First-principles data

Calculations on hexagonal Sn<sub>2</sub>GaFe<sub>3</sub> (P6/mmm) with hybrid DFT (HSE06) yield a calculated gap between filled and empty levels of 0.000 eV. With HISS, we obtain for an Al atom occupying a Mo lattice site (AlMo) in scheelite-type calcium molybdate (25% Al) a calculated gap between filled and empty levels of 0.942 eV, a net spin moment of the cell of 3 μB and a largest spin moment on one atom of 0.653 μB. Calculations on a S atom occupying a Br lattice site (SBr) (site 1 of 3) in triclinic InCsBr<sub>3</sub> (P-1) (1 in 18) with B1WC yield a calculated gap between filled and empty levels of 1.412 eV, a net spin moment of the cell of 1 μB and a largest spin moment on one atom of 0.320 μB. Calculations on MgHg6Te7 (Cm) with hybrid DFT (HSE06) yield a calculated gap between filled and empty levels of 0.181 eV. Calculations on a Sn atom occupying a Ga lattice site (SnGa) (site 3 of 4) in triclinic Ga<sub>2</sub>In<sub>2</sub>P<sub>3</sub>As (P1) (1 in 8) with r2SCAN+rVV10 yield a calculated gap between filled and empty levels of 0.000 eV. Calculations on a neutral H vacancy in Fr2PdH6 (Fm-3m) (36-atom cell) with r2SCAN+D3(BJ) yield a calculated gap between filled and empty levels of 1.218 eV. With RS-DDH, we obtain for a Cu atom occupying a Cd lattice site (CuCd) in monoclinic ordered Cd<sub>0.25</sub>Zn<sub>0.75</sub>Se (Cm) (1 in 4) a calculated gap between filled and empty levels of 0.000 eV. Calculations on an In atom occupying a Ga lattice site (InGa) in tetragonal AlGa<sub>4</sub>CuTe<sub>8</sub> (P-42m) (1 in 8) with DFT-PBEsol yield a calculated gap between filled and empty levels of 0.175 eV. With hybrid DFT (HSE06), we obtain for Sc substituting for Sn in LiNbO3-type ZnSnO3 (R3c) (1 in 8) a calculated gap between filled and empty levels of 0.000 eV. With DFT (r2SCAN), we obtain for triclinic In<sub>3</sub>BAs<sub>2</sub>Sb<sub>2</sub> (P1) a calculated gap between filled and empty levels of 0.000 eV. With hybrid DFT (HSE06), we obtain for Al substituting for Ga (next to 3 P and 1 Sb) in In2Ga4P3Sb3 (P3m1) (6.25% Al) a calculated gap between filled and empty levels of 0.059 eV. Calculations on Bi substituting for Sn in ZrSnS2Se2 (P-1) (1 in 4) with r2SCAN+rVV10 yield a calculated gap between filled and empty levels of 0.000 eV. Calculations on a Ge atom occupying an Al lattice site (GeAl) (site 2 of 3) in monoclinic Al<sub>3</sub>In<sub>3</sub>N<sub>5</sub>P (Cm) (1 in 9) with BEEF-vdW yield a calculated gap between filled and empty levels of 0.000 eV. With hybrid DFT (HSE06), we obtain for a Bi atom occupying a Se lattice site (BiSe) (next to 3 Mg and 1 Zn) in trigonal ZnCd<sub>2</sub>MgSe<sub>4</sub> (P3m1) (1 in 16) a calculated gap between filled and empty levels of 0.000 eV and a largest spin moment on one atom of 0.375 μB. Calculations on a Si atom occupying an As lattice site (SiAs) (next to 4 In) in orthorhombic AlIn<sub>3</sub>As<sub>2</sub>Sb<sub>2</sub> (Pmm2) (1 in 8) with DFT-PBEsol yield a calculated gap between filled and empty levels of 0.000 eV. Calculations on a Br atom occupying a Sb lattice site (BrSb) in wurtzite indium antimonide (P6<sub>3</sub>mc) (1 in 24) with DFT-PBEsol yield a calculated gap between filled and empty levels of 0.000 eV. Calculations on Zr substituting for Ti in TiS (I41md) (1 in 18) with hybrid DFT (HSE06) yield a calculated gap between filled and empty levels of 0.192 eV and a calculated widest gap near the Fermi level of 0.202 eV. Calculations on a N atom occupying a Ge lattice site (NGe) (site 13 of 14) in trigonal ordered Sn<sub>0.0625</sub>Ge<sub>0.875</sub>Si<sub>0.0625</sub> (P3m1) (7.14% N) with optB86b-vdW yield a calculated gap between filled and empty levels of 0.000 eV. With DFT-PBEsol, we obtain for a P atom occupying a Si lattice site (PSi) (site 4 of 5) in triclinic ordered Sn<sub>0.125</sub>Ge<sub>0.25</sub>Si<sub>0.625</sub> (P1) (1 in 30) a calculated gap between filled and empty levels of 0.000 eV. Calculations on Al substituting for Si in Na2In2SiS6 (Cc) (1 in 4) with HISS yield a calculated gap between filled and empty levels of 2.104 eV, a net spin moment of the cell of 1 μB and a largest spin moment on one atom of 0.364 μB. With DFT (r2SCAN), we obtain for a neutral Te-on-Ge antisite defect (TeGe) in orthorhombic CoGeTe (Pbca) (24-atom cell) (remark: doubtful: the moment doesn't fit the electron count, so bands are partly filled on this k-mesh) a calculated gap between filled and empty levels of 0.000 eV. With DFT (r2SCAN), we obtain for C substituting for P (next to 1 Al and 3 Ga) in Ga2Al2NP3 (P3m1) (16.7% C) a calculated gap between filled and empty levels of 0.000 eV. Calculations on orthorhombic HgPb<sub>7</sub>Te<sub>8</sub> (Pmmm) with mBEEF yield a calculated gap between filled and empty levels of 0.110 eV. Calculations on a neutral Cs vacancy (next to 6 F) in Cs4HF3 (Pm-3m) (32-atom cell) with SCAN+rVV10 yield a calculated gap between filled and empty levels of 0.000 eV.